With r²SCAN-D4//ωB97X-D3(BJ), we obtain for the gas-phase dissociative ionization e⁻ + TaCl4(OSiMe3) → TaCl3(OSiMe3) + Cl⁺ + 2 e⁻ (remark: not checked against measurements) a thermodynamic energy threshold E_thr at 0 K of 17.13 eV.
Calculations on the gas-phase dissociative ionization e⁻ + InMe2(Me-amd) → InMe(Me-amd)⁺ + CH3 + 2 e⁻ (Me-amd: N,N'-dimethylacetamidinato) with ωB97M-V//ωB97X-D3(BJ) (remark: not checked against measurements) yield a thermodynamic energy threshold E_thr at 0 K of 8.20 eV.
Calculations on dissociative ionization of gaseous BCl(NH2) into B(NH2) + Cl⁺ + 2 e⁻ by electron impact with B2GP-PLYP-D3(BJ)//ωB97X-D3(BJ) (remark: not checked against measurements) yield a thermodynamic energy threshold E_thr at 0 K of 16.65 eV.
Calculations on the gas-phase DEA channel SnH3(NH2) + e⁻ → SnH3 + NH2⁻ with ωB97M-V//ωB97X-D3(BJ) (remark: not checked against measurements) yield a thermodynamic energy threshold E_thr at 0 K of 2.45 eV.
Calculations on the gas-phase dissociative electron attachment e⁻ + SbClBr → SbBr + Cl⁻ with r²SCAN-D4//ωB97X-D3(BJ) (remark: not checked against measurements) yield a thermodynamic energy threshold E_thr at 0 K of -0.33 eV.
Calculations on the gas-phase ion-pair formation e⁻ + TaO → Ta⁺ + O⁻ + e⁻ with PBE0-D3(BJ)//ωB97X-D3(BJ) (remark: not checked against measurements; an atom's spin-orbit lowering may be too small) yield a thermodynamic energy threshold E_thr at 0 K of 13.79 eV.
With ωB97M-V//ωB97X-D3(BJ), we obtain for the gas-phase dissociative ionization e⁻ + ZnEt(nPr) → Zn(nPr)⁺ + C2H5 + 2 e⁻ (remark: not checked against measurements) a thermodynamic energy threshold E_thr at 0 K of 9.67 eV.
With PBE0-D3(BJ)//ωB97X-D3(BJ), we obtain for dissociative ionization of gas-phase SeO(OH) by electron impact to give Se(OH)⁺ + O + 2e⁻ (remark: not checked against measurements) a thermodynamic energy threshold E_thr at 0 K of 13.20 eV.
Calculations on the gas-phase ion-pair formation e⁻ + YCl3(NCMe) → YCl2(NCMe)⁺ + Cl⁻ + e⁻ (NCMe: acetonitrile) with PBE0-D3(BJ)//ωB97X-D3(BJ) (remark: not checked against measurements) yield a thermodynamic energy threshold E_thr at 0 K of 7.26 eV.
With ωB97M-V//ωB97X-D3(BJ), we obtain for the gas-phase ion-pair formation e⁻ + Pt(cod) → Pt⁻ + cod⁺ + e⁻ (cod: 1,5-cyclooctadiene) (remark: not checked against measurements) a thermodynamic energy threshold E_thr at 0 K of 9.03 eV.
With PBE0-D3(BJ)//ωB97X-D3(BJ), we obtain for dissociative electron attachment to gas-phase ScI2(OH) yielding ScI(OH)⁻ + I (remark: not checked against measurements) a thermodynamic energy threshold E_thr at 0 K of 2.80 eV.
With PBE0-D3(BJ)//ωB97X-D3(BJ), we obtain for the electron-impact fragmentation of IrO2I2 gas into the cation IrO2I⁺ and the atomic anion I⁻ (remark: not checked against measurements) a thermodynamic energy threshold E_thr at 0 K of 7.40 eV.
With ωB97M-V//ωB97X-D3(BJ), we obtain for the gas-phase dissociative ionization e⁻ + TeMe(SH) → TeMe + SH⁺ + 2 e⁻ (remark: not checked against measurements) a thermodynamic energy threshold E_thr at 0 K of 12.56 eV.
Calculations on the electron-impact fragmentation of ZrOF2 gas into the cation ZrOF⁺ and the atomic anion F⁻ with r²SCAN-D4//ωB97X-D3(BJ) (remark: not checked against measurements) yield a thermodynamic energy threshold E_thr at 0 K of 10.36 eV.
With PBE0-D3(BJ)//ωB97X-D3(BJ), we obtain for the gas-phase dissociative electron attachment e⁻ + PMe2(NHtBu) → PMe(NHtBu) + CH3⁻ (remark: not checked against measurements) a thermodynamic energy threshold E_thr at 0 K of 2.92 eV.
With CCSD(T)//ωB97X-D3(BJ), we obtain for the InF3⁻ + C2H4⁺ ion-pair channel of gas-phase InF3(C2H4) under electron impact (remark: not checked against measurements) a thermodynamic energy threshold E_thr at 0 K of 8.77 eV.
Calculations on the gas-phase dissociative electron attachment e⁻ + SiCl2(NEtMe) → SiCl(NEtMe) + Cl⁻ with r²SCAN-D4//ωB97X-D3(BJ) (remark: not checked against measurements) yield a thermodynamic energy threshold E_thr at 0 K of -0.60 eV.
With CCSD(T)//ωB97X-D3(BJ), we obtain for the gas-phase dissociative ionization e⁻ + ZnEtF → ZnF + C2H5⁺ + 2 e⁻ (remark: not checked against measurements) a thermodynamic energy threshold E_thr at 0 K of 11.23 eV.
Calculations on the reaction SiHClBrI(g) + e⁻ → SiClBrI(g) + H⁻(g) with PBE0-D3(BJ)//ωB97X-D3(BJ) (remark: not checked against measurements) yield a thermodynamic energy threshold E_thr at 0 K of 2.91 eV.
With r²SCAN-D4//ωB97X-D3(BJ), we obtain for the gas-phase ion-pair process e⁻ + Ge(NH2)2 → Ge(NH2)⁺ + NH2⁻ + e⁻ (remark: not checked against measurements) a thermodynamic energy threshold E_thr at 0 K of 9.89 eV.
With ωB97M-V//ωB97X-D3(BJ), we obtain for the gas-phase dissociative electron attachment e⁻ + CH3CF=CH2 → CH2CFCH2⁻ + H (parent molecule: 2-fluoropropene) (remark: not checked against measurements) a thermodynamic energy threshold E_thr at 0 K of 2.89 eV.
Calculations on the gas-phase ion-pair formation e⁻ + AlMe2(SH) → AlMe2⁺ + SH⁻ + e⁻ with PBE0-D3(BJ)//ωB97X-D3(BJ) (remark: not checked against measurements) yield a thermodynamic energy threshold E_thr at 0 K of 8.10 eV.
Calculations on the gas-phase dissociative ionization e⁻ + WMe3 → WMe2 + CH3⁺ + 2 e⁻ with PBE0-D3(BJ)//ωB97X-D3(BJ) (remark: not checked against measurements) yield a thermodynamic energy threshold E_thr at 0 K of 12.95 eV.
With r²SCAN-D4//ωB97X-D3(BJ), we obtain for TiCl2(OH)⁻ formation through loss of neutral OH in DEA to gaseous TiCl2(OH)2 (remark: not checked against measurements; a structure keeps a stray imaginary mode) a thermodynamic energy threshold E_thr at 0 K of 3.39 eV.